DFT results

1. hexagonal La2O3, Bi-on-La substitution, charge +1, spin 1/2, about C3v symmetry, nucleus: La with 7 O at 2.35 to 2.74 Å, 3.58 Å from the atom with the most spin, mean of 3 alike: r2SCAN on HSE06 geometries (remark: this charge is never the stable one; the isotropic part lacks core polarization) isotropic part of the ¹³⁹La hyperfine tensor -5.21 MHz, anisotropic ¹³⁹La hyperfine coupling constant b (A∥ = a + 2b) 0.20 MHz